Calculated properties

[r²SCAN+rVV10 with HSE06 band edges] film of rhombohedral Sr3P2O8(0001) on cubic Rb2O(111): valence band offset of Sr3P2O8 with respect to Rb2O = -1.46 eV, conduction band offset of Sr3P2O8 with respect to Rb2O = 3.33 eV
[r²SCAN+rVV10 with HSE06 band edges] film of cubic Rb2TeCl6(111) on hexagonal MoTe2(0001): valence band offset of Rb2TeCl6 with respect to MoTe2 = -1.47 eV, conduction band offset of Rb2TeCl6 with respect to MoTe2 = 0.399 eV
[r²SCAN+rVV10 with HSE06 band edges] P63/mmc Sc2O2S(0001) on F-43m InP(100): valence band offset of Sc2O2S with respect to InP = -1.41 eV, conduction band offset of Sc2O2S with respect to InP = 0.451 eV
[r²SCAN+rVV10 with HSE06 band edges] film of tetragonal CuAlS2(110) on α-CaF2(110): valence band offset of CuAlS2 with respect to CaF2 = 4.73 eV, conduction band offset of CuAlS2 with respect to CaF2 = -1.63 eV
[r²SCAN+rVV10 with HSE06 band edges] P63mc ZnO(11-20) on P-3m1 Ba3MgNb2O9(0001): valence band offset of ZnO with respect to Ba3MgNb2O9 = 0.828 eV, conduction band offset of ZnO with respect to Ba3MgNb2O9 = -0.909 eV
[r²SCAN+rVV10 with HSE06 band edges] film of loellingite FeAs2(010) on orthorhombic CsS(011): valence band offset of FeAs2 with respect to CsS = -0.433 eV, conduction band offset of FeAs2 with respect to CsS = -1.81 eV
[r²SCAN+rVV10 with HSE06 band edges] Immm Sr2PdO3(001) on P2/c GdTaO4(010) (remark: 4f levels left out): valence band offset of Sr2PdO3 with respect to GdTaO4 = 3.95 eV, conduction band offset of Sr2PdO3 with respect to GdTaO4 = 0.375 eV
[r²SCAN+rVV10 with HSE06 band edges] film of rhombohedral B6P(0001) on hexagonal Sc2O2S(0001): valence band offset of B6P with respect to Sc2O2S = 0.293 eV, conduction band offset of B6P with respect to Sc2O2S = 0.253 eV
[r²SCAN+rVV10 with HSE06 band edges] film of tetragonal SnO2(100) on monoclinic Na5NpO6(010): valence band offset of SnO2 with respect to Na5NpO6 = 0.326 eV, conduction band offset of SnO2 with respect to Na5NpO6 = 0.238 eV
[r²SCAN+rVV10 with HSE06 band edges] P63/mmc BaNiO3(10-10) on P42/mnm TiO2(101): valence band offset of BaNiO3 with respect to TiO2 = 0.0962 eV, conduction band offset of BaNiO3 with respect to TiO2 = -0.0815 eV
[r²SCAN+rVV10 with HSE06 band edges] film of tetragonal Ba4As2O(001) on rhombohedral NaYS2(0001), lattice match 2: valence band offset of Ba4As2O with respect to NaYS2 = 2.89 eV, conduction band offset of Ba4As2O with respect to NaYS2 = 0.841 eV
[r²SCAN+rVV10 with HSE06 band edges] Fm-3m PbSe(100) on Fm-3m RbH(100): valence band offset of PbSe with respect to RbH = 1.80 eV, conduction band offset of PbSe with respect to RbH = -1.79 eV
[r²SCAN+rVV10 with HSE06 band edges] film of tetragonal ZnSiAs2(101) on tetragonal AlInP2(100) [zincblende (110)]: valence band offset of ZnSiAs2 with respect to AlInP2 = 0.664 eV, conduction band offset of ZnSiAs2 with respect to AlInP2 = 0.171 eV
[r²SCAN+rVV10 with HSE06 band edges] film of trigonal Ag2BaS2(0001) on cubic Si(110), lattice match 2: valence band offset of Ag2BaS2 with respect to Si = -0.593 eV, conduction band offset of Ag2BaS2 with respect to Si = 0.278 eV
[r²SCAN+rVV10 with HSE06 band edges] film of rhombohedral Ga2O3(0001) on trigonal SrMg2As2(0001): valence band offset of Ga2O3 with respect to SrMg2As2 = -3.65 eV, conduction band offset of Ga2O3 with respect to SrMg2As2 = -0.872 eV
[r²SCAN+rVV10 with HSE06 band edges] film of tetragonal La2O2Te(102) on hexagonal Li3P(10-10): valence band offset of La2O2Te with respect to Li3P = -0.241 eV, conduction band offset of La2O2Te with respect to Li3P = 1.09 eV
[r²SCAN+rVV10 with HSE06 band edges] film of B1 MgO(100) on SnSe(010) (Cmcm), lattice match 2: valence band offset of MgO with respect to SnSe = -2.10 eV, conduction band offset of MgO with respect to SnSe = 4.10 eV
[r²SCAN+rVV10 with HSE06 band edges] film of cubic MnSe(100) on cubic GaAs(110), lattice match 2: valence band offset of MnSe with respect to GaAs = -0.454 eV, conduction band offset of MnSe with respect to GaAs = 0.437 eV
[r²SCAN+rVV10 with HSE06 band edges] film of wolframite-type ZnWO4(010) on tetragonal CuGaSe2(101): valence band offset of ZnWO4 with respect to CuGaSe2 = -2.50 eV, conduction band offset of ZnWO4 with respect to CuGaSe2 = 0.488 eV
[r²SCAN+rVV10 with HSE06 band edges] film of InSe(0001) (P63/mmc) on rhombohedral RbHoS2(0001) (remark: 4f levels left out): valence band offset of InSe with respect to RbHoS2 = -1.29 eV, conduction band offset of InSe with respect to RbHoS2 = -3.32 eV
[r²SCAN+rVV10 with HSE06 band edges] Pnma ThS2(001) on P63/mmc MoSe2(0001): valence band offset of ThS2 with respect to MoSe2 = 0.139 eV, conduction band offset of ThS2 with respect to MoSe2 = 0.385 eV
[r²SCAN+rVV10 with HSE06 band edges] film of cubic Na2S(111) on tetragonal CuInS2(110), lattice match 2: valence band offset of Na2S with respect to CuInS2 = -1.04 eV, conduction band offset of Na2S with respect to CuInS2 = 1.36 eV
[r²SCAN+rVV10 with HSE06 band edges] F-43m AlSb(110) on Ia-3 In2O3(110): valence band offset of AlSb with respect to In2O3 = 2.98 eV, conduction band offset of AlSb with respect to In2O3 = 1.93 eV
[r²SCAN+rVV10 with HSE06 band edges] film of cubic Cs2TeCl6(110) on cubic ZnS(110): valence band offset of Cs2TeCl6 with respect to ZnS = -1.24 eV, conduction band offset of Cs2TeCl6 with respect to ZnS = -1.45 eV
[r²SCAN+rVV10 with HSE06 band edges] film of B3 BeTe(110) on layered perovskite Ca3Ti2O7(100), lattice match 2: valence band offset of BeTe with respect to Ca3Ti2O7 = 3.24 eV, conduction band offset of BeTe with respect to Ca3Ti2O7 = 1.59 eV
[r²SCAN+rVV10 with HSE06 band edges] Immm CsS(101) on F-43m CdS(110): valence band offset of CsS with respect to CdS = 0.612 eV, conduction band offset of CsS with respect to CdS = 1.21 eV
[r²SCAN+rVV10 with HSE06 band edges] film of tetragonal PbClF(001) on B1 MgO(100): valence band offset of PbClF with respect to MgO = -1.85 eV, conduction band offset of PbClF with respect to MgO = -4.26 eV
[r²SCAN+rVV10 with HSE06 band edges] Pnma BiCuS2(001) on P21/c TaON(111): valence band offset of BiCuS2 with respect to TaON = 1.30 eV, conduction band offset of BiCuS2 with respect to TaON = -0.579 eV
[r²SCAN+rVV10 with HSE06 band edges] film of cubic RbF(100) on cubic Si(100), lattice match 2: valence band offset of RbF with respect to Si = -4.37 eV, conduction band offset of RbF with respect to Si = 2.25 eV
[r²SCAN+rVV10 with HSE06 band edges] film of chalcopyrite MgGeAs2(110) on cubic Tl2PtCl6(100): valence band offset of MgGeAs2 with respect to Tl2PtCl6 = 2.05 eV, conduction band offset of MgGeAs2 with respect to Tl2PtCl6 = 0.998 eV
[r²SCAN+rVV10 with HSE06 band edges] film of rhombohedral KTbS2(0001) on zircon-type TbAsO4(100) (remark: 4f levels left out): valence band offset of KTbS2 with respect to TbAsO4 = 5.37 eV, conduction band offset of KTbS2 with respect to TbAsO4 = 2.51 eV
[r²SCAN+rVV10 with HSE06 band edges] film of rhombohedral KSmS2(10-14) on orthorhombic In4Te3(010) (remark: 4f levels left out): valence band offset of KSmS2 with respect to In4Te3 = -1.94 eV, conduction band offset of KSmS2 with respect to In4Te3 = 0.684 eV